Simulation summary

GaTeCl (Pnnm), atomically thin sheet, 1-layer-thick film by PBE+D3(BJ) => enthalpy of formation -0.7 eV/atom